tetragonal Ge<sub>3</sub>C (P-4m2) / r²SCAN (remark: doubtful: it includes the strain energy of another functional's geometry) / formation energy from the elements 0.53 eV atom⁻¹
ZrSi5N8 (I-4) / rev-vdW-DF2 / formation energy from the elements -1.10 eV atom⁻¹